Calculated properties

* monoclinic InGaZnO4 [#10], Sb atom occupying a Ga lattice site (Sb_Ga), no cation disorder, lowest-energy defect geometry at each charge: HSE06 (remark: not checked against measurements) relaxation volume (charge 0) 13.0 Å³, slope of the formation energy with tensile biaxial strain in the (001) plane (charge 0) -73 meV/%, slope of the formation energy with tensile strain under uniaxial stress along [100] (charge 0) 38 meV/%
* gaseous Pt(CH2CHCH2)2: ωB97M-V//PBE0-D3(BJ) ground-state spin multiplicity 1